In3As2Sb (P63mc), point defect Sn_As (site 1 of 2), 1/12 substitution by mBEEF => energy of substitution 1.19 eV
HgBi2 (P-3m1), (11-20) surface, 9.0 Å slab by PET-MAD-S 1.6 (machine-learned potential) => surface formation energy 0.32 J/m²
Y2PtCu4Ga3 (P-4m2), point defect La_Y, 1/8 substitution by BEEF-vdW => DOS within ~0.4 eV of E_F 0.538 states/eV per atom
β-indium sulfide, point defect Hg_In (site 2 of 3), 1/16 substitution by r2SCAN meta-GGA (remark: doubtful) => net magnetic moment of the simulation cell (spin only) 0.230 Bohr magnetons, maximum atom-resolved spin moment 0.119 Bohr magnetons
ScTiCo2 (Fm-3m), (110) surface, 4.3 Å slab by r2SCAN meta-GGA (remark: doubtful) => magnetization M 0.07 μB per atom
La2Ni2Ga (C2/c), point defect In_Ga, 1/6 substitution by r2SCAN+SOC (remark: doubtful: it includes the strain energy of another functional's geometry) => energy of substitution 0.26 eV
La2AuGe (Fm-3m), (110) surface, 5.3 Å film by DFT (PBEsol) => calculated electronic band gap 0.00 eV
ruthenium(III) iodide (P-31m), point defect Sn_Ru, 1/6 substitution by HSE06 hybrid DFT => net magnetic moment of the simulation cell (spin only) 4 Bohr magnetons, maximum atom-resolved spin moment 1.299 Bohr magnetons